r²SCAN predicts that CaInNY2 [P4/mmm, tetragonal] has a C11 of 169 GPa, a C12 of 49.5 GPa, a C13 of 35.0 GPa, a C33 of 148 GPa, a C44 of 65.6 GPa and a C66 of 77.1 GPa.